{"compound": "W10O29", "space_group": "P2/m", "method": "r2SCAN0", "spin magnetic moment of W [Bohr magnetons]": 0.00}
{"compound": "W18O49", "space_group": "P2/m", "method": "RPBE", "spin magnetic moment of W [Bohr magnetons]": 0.00}
{"compound": "WCl4", "space_group": "C2/m", "method": "RPBE", "spin magnetic moment of W [Bohr magnetons]": 0.00}
{"compound": "monoclinic WO2", "method": "MS2", "spin magnetic moment of W [Bohr magnetons]": 0.00}
{"compound": "orthorhombic WTe2", "method": "rVV10", "spin magnetic moment of W [Bohr magnetons]": 0.00}